Calculations on AgZn2AlSe4 [I-4] with r2SCAN+rVV10 yield a crystallographic density Dx of 5.17 g/cm3, an energy relative to competing phases of 20 meV/atom and a cohesive energy per atom of 3.39 eV per atom.